Computed values

model 3 of the SiO₂/Si(001) interface, Si dangling bond (backed by three Si, a centre of the Pb family) with added S near the interface, at a depth of 0.9 Å in the Si from interface 1 | TASK (remark: one site in one model; one charge is only metastable; a lower structure may be missing; the passivant also bonds to other atoms; its rebonding leaves an atom further out short of a bond; the same calculation in HSE06 missed its lab check) | (+1/0) charge transition level above the Si VBM -0.09 eV | (0/-1) charge transition level above the Si VBM 1.06 eV
regular Si-Si bond plus N near the Si₄O₅N₂-on-Si(001) interface, a-Si₄O₅N₂ side of interface 2, d = 0.1 Å | HISS (remark: one site in one model; the defect moves or rebonds away from this site; the same calculation in HSE06 missed its lab check) | (+1/0) charge transition level above the Si VBM 0.47 eV | (0/-1) charge transition level above the Si VBM 0.87 eV